Simulation summary

compound & space group & system & functional & remark & result \\
\hline
diamond (C) & - & Re on a lattice site, net spin 1 μB at charge 0 and 0 μB at charge -1 & HISS & such values missed their lab check & relaxation energy (charge 0, from the geometry of charge -1) 0.03 eV; Huang Rhys factor (charge 0, from the geometry of charge -1) 0.34; effective phonon energy (charge 0, along the 0/-1 configuration coordinate) 87 meV; relaxation energy (charge -1, from the geometry of charge 0) 0.03 eV; Huang Rhys factor (charge -1, from the geometry of charge 0) 0.34; effective phonon energy (charge -1, along the 0/-1 configuration coordinate) 90 meV \\
diamond cubic Si & Fd-3m & Sb on Si's site next to interstitial F, net spin 0 μB at charge +2 and 1 μB at charge +1 & HSE06 hybrid DFT & one charge is never the lowest (negative U); the pair isn't bound at some charges; from an extrapolated curve; such values missed their lab check & relaxation energy (charge +1, from the geometry of charge +2) 0.08 eV; Huang Rhys factor (charge +1, from the geometry of charge +2) 5.9 \\
4H-SiC & - & complex formed by F on the C site and a missing C atom, on the quasi-cubic site of C and the quasi-cubic site of C, net spin 1 μB at charge 0 and 0 μB at charge -1 & r2SCAN meta-GGA & such values missed their lab check & relaxation energy (charge 0, from the geometry of charge -1) 0.63 eV; relaxation energy (charge -1, from the geometry of charge 0) 0.56 eV \\
quartz (SiO$_2$) & P3$_2$21, no. 154 & complex formed by B on the Si site and the Cu interstitial, net spin 1 μB at charge -1 and 0 μB at charge -2, in a metastable form at charge -1 & HSE06 hybrid DFT & it has rearranged away from the named sites; one charge is never the lowest (negative U); such values missed their lab check & relaxation energy (charge -1, from the geometry of charge -2) 1.12 eV; Huang Rhys factor (charge -1, from the geometry of charge -2) 41; effective phonon energy (charge -1, along the -1/-2 configuration coordinate) 21 meV; relaxation energy (charge -2, from the geometry of charge -1) 1.14 eV; Huang Rhys factor (charge -2, from the geometry of charge -1) 40; effective phonon energy (charge -2, along the -1/-2 configuration coordinate) 22 meV \\
h-BN & P6$_3$/mmc, no. 194 & missing B atom, net spin 2 μB at charge -1 and 1 μB at charge -2 & HISS & such values missed their lab check & relaxation energy (charge -1, from the geometry of charge -2) 1.45 eV; relaxation energy (charge -2, from the geometry of charge -1) 0.86 eV \\
m-HfO$_2$ & - & W interstitial, net spin 1 μB at charge +3 and 0 μB at charge +2 & HISS & such values missed their lab check & relaxation energy (charge +3, from the geometry of charge +2) 0.93 eV; Huang Rhys factor (charge +3, from the geometry of charge +2) 26; effective phonon energy (charge +3, along the +3/+2 configuration coordinate) 29 meV; relaxation energy (charge +2, from the geometry of charge +3) 0.90 eV; Huang Rhys factor (charge +2, from the geometry of charge +3) 26; effective phonon energy (charge +2, along the +3/+2 configuration coordinate) 28 meV \\
wurtzite AlN & P63mc & Tc on Al's site, net spin 1 μB at charge +1 and 0 μB at charge 0 & r2SCAN meta-GGA & such values missed their lab check & relaxation energy (charge +1, from the geometry of charge 0) 0.66 eV; Huang Rhys factor (charge +1, from the geometry of charge 0) 12; effective phonon energy (charge +1, along the +1/0 configuration coordinate) 43 meV; relaxation energy (charge 0, from the geometry of charge +1) 0.65 eV; Huang Rhys factor (charge 0, from the geometry of charge +1) 12; effective phonon energy (charge 0, along the +1/0 configuration coordinate) 43 meV \\
rutile TiO$_2$ & - & Pd on the Ti site, net spin 2 μB at charge +2 and 1 μB at charge +1 & HISS & the same atoms are lower as another defect; depends on the cell's size; from an extrapolated curve; such values missed their lab check & relaxation energy (charge +2, from the geometry of charge +1) 1.24 eV; Huang Rhys factor (charge +2, from the geometry of charge +1) 31 \\